Simulation summary

Q: What does MACE-MPA-0 (machine-learned potential) give for CaHgO2 in P6_3/mmc?
A: The bulk elastic modulus is 65 GPa.

Q: What does r2SCAN meta-GGA give for the (110) surface plane of Br6CrCs2K in Fm-3m (15.7 Å film)?
A: The maximum local spin moment is 2.952 μB.